DFT results

BaNbSbO6 in P312 / WC / electron effective mass m*: 0.66 mₑ
AsTeCl, sheet / WC / calculated bandgap: 1.6 eV
cubic MgCuNiIn in F4̄3m / rSCAN / electronic density of states near the Fermi level (within about 0.2 eV): 0.358 states/eV per atom / Fermi-surface average of vF: 9.086 10⁵ m/s
orthorhombic Fe₂PtNi₅ in Cmmm, biaxially strained by +1.5% in the (001) plane, cell otherwise fixed / WC / electronic density of states near the Fermi level (within about 0.2 eV): 0.739 states/eV per atom / spin polarization near EF: -58.06 % / largest atomic spin magnetic moment: 2.937 μB